## MgCu₂SnS₄ (I-4, tetragonal), uniaxial strain ∥ [001]: +1.5%
GLLB-SC results
effective mass of electrons: 0.19 m0

## BaSnO2S (P4/mmm)
SevenNet-0 (machine-learned potential) results
C44: 33.36 GPa
isotropic Poisson ratio (VRH): 0.274
longitudinal sound velocity vl (polycrystalline): 5.454 km s⁻¹
vt (polycrystal): 3.041 km s⁻¹
Debye temperature (elastic): 381.9 K